Computed values

At the PET-MAD-S 1.6 (machine-learned potential) level, SnGe5 (Cm) (at 1 GPa) shows a cell volume per atom of 24.6 Å3/atom.